Calculated properties

Compound  Case  Theory  Remark  Result
gas-phase reaction Ti(NCO)(OMe)3 → Ti(OMe)3 + NCO  -  a collision-limit estimate on ωB97M(2)//PBE0-D3(BJ)  not checked against measurements  common logarithm of an upper bound on the high-pressure-limit rate constant in s⁻¹ at 200 °C -27.0; common logarithm of an upper bound on the high-pressure-limit rate constant in s⁻¹ at 300 °C -18.7; common logarithm of an upper bound on the high-pressure-limit rate constant in s⁻¹ at 400 °C -12.8
gas-phase reaction SiMe2F2 → SiMe2F + F  -  a collision-limit estimate on CCSD(T)//PBE0-D3(BJ)  not checked against measurements  common logarithm of an upper bound on the high-pressure-limit rate constant in s⁻¹ at 200 °C -57.5; common logarithm of an upper bound on the high-pressure-limit rate constant in s⁻¹ at 300 °C -44.4; common logarithm of an upper bound on the high-pressure-limit rate constant in s⁻¹ at 400 °C -35.1
the gas-phase reaction [ZnHEt]2 → 2 ZnHEt  -  a collision-limit estimate on ωB97M(2)//PBE0-D3(BJ)  not checked against measurements; at the collision or kT/h limit  common logarithm of an upper bound on the high-pressure-limit rate constant in s⁻¹ at 200 °C 13.0
gas-phase reaction BiH2(SiH3) → BiH2 + SiH3  -  a collision-limit estimate on CCSD(T)//PBE0-D3(BJ)  not checked against measurements  common logarithm of an upper bound on the high-pressure-limit rate constant in s⁻¹ at 200 °C -6.4; common logarithm of an upper bound on the high-pressure-limit rate constant in s⁻¹ at 300 °C -2.3; common logarithm of an upper bound on the high-pressure-limit rate constant in s⁻¹ at 400 °C 0.5
gas-phase reaction CoCl2(CO) → CoCl2 + CO  -  a collision-limit estimate on r2SCAN-D4//PBE0-D3(BJ)  not checked against measurements; a ground state's spin is unsure  common logarithm of an upper bound on the high-pressure-limit rate constant in s⁻¹ at 200 °C 9.2; common logarithm of an upper bound on the high-pressure-limit rate constant in s⁻¹ at 300 °C 10.4; common logarithm of an upper bound on the high-pressure-limit rate constant in s⁻¹ at 400 °C 11.2
gas-phase reaction Rh(iPr-amd)(chd) → Rh(chd) + iPr-amd  chd: 1,3-cyclohexadiene, iPr-amd: N,N'-diisopropylacetamidinato  a collision-limit estimate on ωB97M-V//PBE0-D3(BJ)  not checked against measurements; unsure, as CCSD(T) disagrees; a structure keeps a stray imaginary mode  common logarithm of an upper bound on the high-pressure-limit rate constant in s⁻¹ at 200 °C -23.6; common logarithm of an upper bound on the high-pressure-limit rate constant in s⁻¹ at 300 °C -15.8; common logarithm of an upper bound on the high-pressure-limit rate constant in s⁻¹ at 400 °C -10.2
gas-phase reaction SiFCl3 → SiCl3 + F  -  a collision-limit estimate on CCSD(T)//PBE0-D3(BJ)  not checked against measurements  common logarithm of an upper bound on the high-pressure-limit rate constant in s⁻¹ at 200 °C -53.6; common logarithm of an upper bound on the high-pressure-limit rate constant in s⁻¹ at 300 °C -41.2; common logarithm of an upper bound on the high-pressure-limit rate constant in s⁻¹ at 400 °C -32.4
gas-phase reaction [V(SH)4]2 → 2 V(SH)4  -  a collision-limit estimate on ωB97M-V//PBE0-D3(BJ)  not checked against measurements; a ground state's spin is unsure  common logarithm of an upper bound on the high-pressure-limit rate constant in s⁻¹ at 200 °C 11.9
the gas-phase reaction AlMe2(O2CH) → AlMe2 + O2CH  -  a collision-limit estimate on r2SCAN-D4//PBE0-D3(BJ)  not checked against measurements  common logarithm of an upper bound on the high-pressure-limit rate constant in s⁻¹ at 200 °C -39.8; common logarithm of an upper bound on the high-pressure-limit rate constant in s⁻¹ at 300 °C -29.4; common logarithm of an upper bound on the high-pressure-limit rate constant in s⁻¹ at 400 °C -22.2
gas-phase reaction GaCl3(thf) → GaCl3 + THF  thf: tetrahydrofuran  a collision-limit estimate on ωB97M-V//PBE0-D3(BJ)  not checked against measurements  common logarithm of an upper bound on the high-pressure-limit rate constant in s⁻¹ at 200 °C 5.2; common logarithm of an upper bound on the high-pressure-limit rate constant in s⁻¹ at 300 °C 7.5; common logarithm of an upper bound on the high-pressure-limit rate constant in s⁻¹ at 400 °C 9.1
gas-phase reaction BeBr2 → BeBr + Br  -  a collision-limit estimate on ωB97M-V//PBE0-D3(BJ)  not checked against measurements  common logarithm of an upper bound on the high-pressure-limit rate constant in s⁻¹ at 200 °C -35.4; common logarithm of an upper bound on the high-pressure-limit rate constant in s⁻¹ at 300 °C -26.4; common logarithm of an upper bound on the high-pressure-limit rate constant in s⁻¹ at 400 °C -20.1
the gas-phase reaction MoO2F2 → MoO2F + F  -  a collision-limit estimate on ωB97M-V//PBE0-D3(BJ)  not checked against measurements  common logarithm of an upper bound on the high-pressure-limit rate constant in s⁻¹ at 200 °C -41.8; common logarithm of an upper bound on the high-pressure-limit rate constant in s⁻¹ at 300 °C -31.4; common logarithm of an upper bound on the high-pressure-limit rate constant in s⁻¹ at 400 °C -24.1